Calculated properties

r²SCAN gives ilmenite-type NiMnO3 (R-3) a mass density of 5.77 g/cm3 and a cohesive energy (E$_{coh}$) of 5.03 eV per atom.

r²SCAN predicts that KPdOsCl$_{7}$ (#131) has a mass density of 3.86 g/cm3 and a cohesive energy (E$_{coh}$) of 3.16 eV per atom.

GGA-PBE gives LiReO$_{3}$ (#161) a mass density of 7.80 g/cm3, an energy above the convex hull of competing phases of 118 meV/atom, a cohesive energy (E$_{coh}$) of 5.48 eV per atom and a total DOS at the Fermi energy of 0.50 per eV per atom.

r2SCAN+rVV10 gives CoTaTe (#129) a mass density of 10.26 g/cm3, a cohesive energy (E$_{coh}$) of 5.23 eV per atom and a total DOS at the Fermi energy of 0.736 per eV per atom.

r²SCAN gives LaIrC (#131) a mass density of 9.94 g/cm3, an energy above the convex hull of competing phases of -8 meV/atom, a cohesive energy (E$_{coh}$) of 6.79 eV per atom and a total DOS at the Fermi energy of 0.35 per eV per atom.

r²SCAN predicts that Ti$_{3}$O$_{2}$ (#38) has a mass density of 4.95 g/cm3, an energy above the convex hull of competing phases of 53 meV/atom, a cohesive energy (E$_{coh}$) of 6.21 eV per atom and a total DOS at the Fermi energy of 0.13 per eV per atom.

r²SCAN predicts that Mn8PdAu (P4/mmm) has a mass density of 8.15 g/cm3, an energy above the convex hull of competing phases of 18 meV/atom, a cohesive energy (E$_{coh}$) of 3.53 eV per atom and a total DOS at the Fermi energy of 0.48 per eV per atom.

r²SCAN predicts that Li$_{2}$PdSb (#216) has a mass density of 6.30 g/cm3, an energy above the convex hull of competing phases of -18 meV/atom, a cohesive energy (E$_{coh}$) of 3.15 eV per atom and a total DOS at the Fermi energy of 0.31 per eV per atom.

r²SCAN predicts that MnCl3 (Fddd) has a mass density of 2.77 g/cm3, an energy above the convex hull of competing phases of -55 meV/atom and a cohesive energy (E$_{coh}$) of 3.13 eV per atom.

r²SCAN predicts that Lu$_{2}$PtAl$_{3}$ (#194) has a mass density of 9.45 g/cm3, an energy above the convex hull of competing phases of 29 meV/atom, a cohesive energy (E$_{coh}$) of 5.05 eV per atom and a total DOS at the Fermi energy of 0.65 per eV per atom.

r2SCAN+U predicts that KFe$_{3}$O$_{6}$ (#182) has a mass density of 3.46 g/cm3.

r2SCAN+D4 gives PH$_{4}$Cl (#129) a mass density of 1.70 g/cm3 and an energy above the convex hull of competing phases of -86 meV/atom.

r²SCAN predicts that VFeC (#129) has a mass density of 6.46 g/cm3, an energy above the convex hull of competing phases of 75 meV/atom, a cohesive energy (E$_{coh}$) of 5.98 eV per atom and a total DOS at the Fermi energy of 0.43 per eV per atom.

r2SCAN+rVV10 predicts that Cs2SrMgBi2 (Ibam) has a mass density of 5.09 g/cm3, an energy above the convex hull of competing phases of 20 meV/atom and a cohesive energy (E$_{coh}$) of 2.49 eV per atom.

r²SCAN gives MgReO3 (R-3) a mass density of 8.27 g/cm3, an energy above the convex hull of competing phases of 106 meV/atom and a cohesive energy (E$_{coh}$) of 5.62 eV per atom.

GGA-PBE predicts that Fe3Zn (Pm-3m) has a mass density of 7.93 g/cm3, an energy above the convex hull of competing phases of 42 meV/atom, a cohesive energy (E$_{coh}$) of 3.93 eV per atom and a total DOS at the Fermi energy of 0.71 per eV per atom.

GGA-PBEsol gives La3Pd4Ge4 (Immm) a mass density of 8.27 g/cm3 and a total DOS at the Fermi energy of 0.67 per eV per atom.

r²SCAN gives D023 ZrAl$_{3}$ a mass density of 4.15 g/cm3, an energy above the convex hull of competing phases of -70 meV/atom, a cohesive energy (E$_{coh}$) of 4.64 eV per atom and a total DOS at the Fermi energy of 0.24 per eV per atom. Experimentally, ZrAl3 (I4/mmm) has a density of 4.098 g/cm³ (X-ray density).

r²SCAN predicts that Y$_{5}$Au$_{4}$N (#59) (ISPIN = 1) has a mass density of 9.44 g/cm3, a cohesive energy (E$_{coh}$) of 5.00 eV per atom and a total DOS at the Fermi energy of 0.58 per eV per atom.

r²SCAN predicts that Sr$_{2}$BC$_{2}$N$_{2}$(CN) (#2) has a mass density of 2.95 g/cm3 and a cohesive energy (E$_{coh}$) of 5.63 eV per atom.

r²SCAN predicts that Gd$_{2}$FeOs$_{3}$ (#166) has a mass density of 14.66 g/cm3, an energy above the convex hull of competing phases of 2 meV/atom, a cohesive energy (E$_{coh}$) of 6.41 eV per atom and a total DOS at the Fermi energy of 0.68 per eV per atom.

r²SCAN gives CsAuF$_{6}$ (#216) a mass density of 3.90 g/cm3, an energy above the convex hull of competing phases of 26 meV/atom and a cohesive energy (E$_{coh}$) of 2.86 eV per atom.

r2SCAN+D4 gives AsSBr (P21/c) a mass density of 3.87 g/cm3 and an energy above the convex hull of competing phases of -11 meV/atom.

GGA-PBE gives TlTeS$_{2}$ (#12) a mass density of 6.03 g/cm3, an energy above the convex hull of competing phases of 39 meV/atom, a cohesive energy (E$_{coh}$) of 2.76 eV per atom and a total DOS at the Fermi energy of 0.03 per eV per atom.